Simulation summary

We ran r²SCAN on Nd2Al3Ge4 in Cmce and found that its elastic tensor component C44 is 61.5 GPa, its elastic tensor component C55 is 43.3 GPa and its elastic tensor component C66 is 45.5 GPa.
When La2IrPd in P21/m is calculated with r²SCAN, the shear modulus G is 22.0 GPa, the elastic modulus is 60.5 GPa, the Poisson's ratio σ is 0.37, the density is 9.67 g/cm³, the modulus of hydrostatic compression is 77.9 GPa and the universal elastic anisotropy index is 0.79.
We ran r²SCAN on Ta2CuGa3 in P63/mmc and found that its shear modulus G is 111 GPa, its elastic modulus is 276 GPa, its Poisson's ratio σ is 0.25, its density is 12 g/cm³, its modulus of hydrostatic compression is 182 GPa and its universal elastic anisotropy index is 0.02.
When CuInHfTe3 in P2_1/m is calculated with HSE, the theoretical minimum direct energy gap is 0.64 eV, the theoretical energy gap including spin-orbit interaction is 0.32 eV and the theoretical smallest same-k valence-to-conduction gap with SOC is 0.55 eV.